Computed values

| Crystal | Method | Energy relative to the R-3 order with 25% unlike pairs [meV/atom] |
|---|---|---|
| LiNbO3-type MgO$_3$Sn | PBEsol | 0.095 |